Calculations on neutral Te_S in ordered MgS0.5Te0.5 [I-42d] (32-atom supercell, elemental reference states) with DFT (PBEsol) yield a defect formation energy of 1.34 eV.

Calculations on neutral V_S (next to 2 Pt and 1 Ta) in Pt2 S2 Se4 Ta1 [Cm] (27-atom supercell, elemental reference states) with HSE06+D3(BJ) (remark: doubtful: it includes the strain energy of another functional's geometry) yield a defect formation energy of 2.19 eV.

With MACE-MPA-0 (machine-learned potential), we obtain for neutral V_Ge (next to 5 Ge, 2 Mo and 3 Ti) in Ge6 Mo2 Ti1 [C222] (36-atom supercell, elemental reference states) a defect formation energy of 0.91 eV.

With r2SCAN+D4, we obtain for a neutral In vacancy (next to 3 N) in In3Ga3N4As2 [Cm] (36-atom cell, from the pure elements) a defect formation energy of 3.53 eV.

Calculations on neutral V_Se (next to 2 Mo and 1 Ti) in Mo2 Nb1 Se8 Ti1 [Pmm2] (24-atom supercell, elemental reference states) with PET-OMAD-S (machine-learned potential) (remark: doubtful: it includes the strain energy of another functional's geometry) yield a defect formation energy of 2.64 eV.

With DFT-LDA, we obtain for neutral V_Zr (next to 2 C and 4 N) in C1 N1 Nb1 Zr1 [Pmm2] (32-atom supercell, elemental reference states) (remark: doubtful: it includes the strain energy of another functional's geometry) a defect formation energy of 5.06 eV.

Calculations on neutral V_Si (site 2 of 3) in Ca2 Pt3 Si4 Ta1 [P-4m2] (40-atom supercell, elemental reference states) with HSE06 hybrid DFT (remark: doubtful: it includes the strain energy of another functional's geometry) yield a defect formation energy of 1.48 eV.

With HSE06 hybrid DFT, we obtain for neutral V_In (site 1 of 5) in Al3 As4 In5 Sb4 [R3m] (64-atom supercell, elemental reference states) (remark: doubtful: it includes the strain energy of another functional's geometry) a defect formation energy of 4.14 eV.

With HSE06+D3(BJ), we obtain for a neutral Se-on-Sb antisite (next to 1 S) in Sb6S2Se2Te5 [P-1] (30-atom cell, from the pure elements) (remark: doubtful: it includes the strain energy of another functional's geometry) a defect formation energy of 1.08 eV.

Calculations on neutral Al_Pt in Al1 Pt3 Sc2 [R-3m] (24-atom supercell, elemental reference states) with DFT (PBEsol) yield a defect formation energy of 0.65 eV.

Calculations on neutral V_N (site 5 of 5) in Ga6 N5 Sb1 [Pm] (24-atom supercell, elemental reference states) with HSE06 hybrid DFT (remark: doubtful: it includes the strain energy of another functional's geometry) yield a defect formation energy of 1.91 eV.

With MACE-MPA-0 (machine-learned potential), we obtain for neutral Mg_As in As6 Mg4 Rh7 [Im-3m] (34-atom supercell, elemental reference states) a defect formation energy of 0.92 eV.